[SevenNet-l3i5 (machine-learned potential)] Zn3Cu2O5 (Immm): frequency of the lowest Γ-point optical mode (negative values denote imaginary frequencies) = -257.2 cm-1
[HSE06 hybrid DFT] Ni₇Ge (P-6m2, #187), +1.2% (0001) biaxial strain: D(E) averaged from about 0.2 eV below to about 0.2 eV above EF = 0.277 states/eV per atom, near-EF spin polarization = -13.41 %, max. atomic spin moment ms = 0.936 μ_B, strain energy = -7.273 meV atom⁻¹, average in-plane stress (tensile positive) = 2.622 GPa
[r2SCAN meta-GGA] NbAu₅ (Cmmm, #65): unit-cell parameter a = 4.393 angstrom, unit-cell edge length b = 11.98 angstrom, c-axis length = 4.023 angstrom, ρ_calc = 16.90 g/cm³, nearest-neighbor distance averaged over all atoms = 2.808 angstrom, shortest Nb nearest-neighbour distance = 2.808 angstrom
[MACE-MPA-0 (machine-learned potential)] CsRb₃Gd₄S₈ (R-3m, #166): atomic volume = 29.0 Å^3/atom